Computed values

crystal	case	method	remark	ΔE of ligand uptake [eV]
bare α-Al2O3(0001)	reaction Al(dmae)2* + Hdmae(g) → Al(dmae)3* + H* (on O) (dmae = 2-dimethylaminoethoxide) at a top Al atom (originally bonded to 3 O), 1.37 nm² cell	r2SCAN+rVV10	not checked against measurements; a state may be metastable; crowded by its periodic images	-1.69
amorphous HfO2 with 6.7 F per nm²	reaction HfCl2* + F* + HCl(g) → HfCl3* + HF(g) at a top Hf atom (originally bonded to 5 F and 1 O), 1.19 nm² cell	HSE06-D3(BJ)//r2SCAN+rVV10	not checked against measurements; a state may be metastable; one patch of a glass that a learned potential made; the surface is metastable, as it has a lower form	0.12
α-AlF₃(011̄2), 5c site	reaction AlI* + F* + SiI4(g) → AlI2* + SiFI3(g) at a top Al atom (originally bonded to 5 F), 1.92 nm² slab cell	rev-vdW-DF2//r2SCAN+rVV10	not checked against measurements; a state may be metastable	0.74